| Compound | Symmetry | Case | Method | Result |
|---|---|---|---|---|
| SnCuPdPt | I-4m2, tetragonal | - | HSE12s | electronic DOS in a window of about ±0.4 eV centered on the Fermi energy 0.311 states/eV per atom |
| CrB-type ScSi | Cmcm | Na substituting for Sc, 1 in 14 | LDA | electronic DOS in a window of about ±0.4 eV centered on the Fermi energy 0.538 states/eV per atom |
| A15 PdTi3 | - | Pd-site Cd, site fraction 1/8 | HSE06 | electronic DOS in a window of about ±0.4 eV centered on the Fermi energy 0.829 states/eV per atom |
| Ni3RuLa2Si4 | P-4m2, tetragonal | neutral Si-on-Ni antisite defect (4-fold site), 30-site supercell | PBEsol | electronic DOS in a window of about ±0.4 eV centered on the Fermi energy 0.525 states/eV per atom |
| PdHf2Ge2 | P4/mbm, tetragonal | Ge-site Al, site fraction 1/12 | PBEsol | electronic DOS in a window of about ±0.4 eV centered on the Fermi energy 0.408 states/eV per atom |
| BiY4AsTe2 | P2/m, monoclinic | - | vdW-DF-cx | electronic DOS in a window of about ±0.4 eV centered on the Fermi energy 0.399 states/eV per atom |
| InNb15 | Pm-3m, cubic | neutral Nb vacancy (site 2 of 4), 32-site supercell | PBEsol | electronic DOS in a window of about ±0.4 eV centered on the Fermi energy 1.082 states/eV per atom |
| Zn2Cu9Au3Ba6As10 | C2, monoclinic | near configuration | r2SCAN | electronic DOS in a window of about ±0.4 eV centered on the Fermi energy 0.299 states/eV per atom |
| L12 Ir3Sc | - | Sc-site Hf, site fraction 1/8 | r2SCAN+D3(BJ)+SOC | electronic DOS in a window of about ±0.4 eV centered on the Fermi energy 0.865 states/eV per atom |
| Hf4C2SiGe | P-6m2, hexagonal | neutral Ge-on-C antisite defect, 32-site supercell | HSE06 | electronic DOS in a window of about ±0.4 eV centered on the Fermi energy 0.300 states/eV per atom |
| NiPt2Mg | P4/mmm, tetragonal | neutral Mg vacancy, 32-site supercell | r2SCAN+rVV10 | electronic DOS in a window of about ±0.4 eV centered on the Fermi energy 0.675 states/eV per atom; spin polarization around the Fermi energy -37.57 %; largest atomic spin magnetic moment 0.933 μB |
| MoTiW2Te8 | P3m1, trigonal | - | r2SCAN | electronic DOS in a window of about ±0.4 eV centered on the Fermi energy 0.225 states/eV per atom |
| Ti6TaAlC4 | P-6m2 | - | mBEEF | electronic DOS in a window of about ±0.4 eV centered on the Fermi energy 0.452 states/eV per atom |
| InAu4Sc2Mg | R-3m, rhombohedral | neutral In vacancy, 32-site supercell | PBEsol | electronic DOS in a window of about ±0.4 eV centered on the Fermi energy 0.496 states/eV per atom |
| CoFe5Ge6 | P2/m, monoclinic | neutral Ge vacancy (next to 2 Co and 4 Fe), 24-site supercell | r2SCAN+rVV10 | electronic DOS in a window of about ±0.4 eV centered on the Fermi energy 0.592 states/eV per atom; spin polarization around the Fermi energy -16.51 %; total spin moment ms of the cell 24.16 μB; largest atomic spin magnetic moment 2.478 μB |
| PdPt14W | P4/mmm, tetragonal | Pt-site Ir (site 1 of 5), site fraction 1/28 | HSE06 | electronic DOS in a window of about ±0.4 eV centered on the Fermi energy 0.881 states/eV per atom |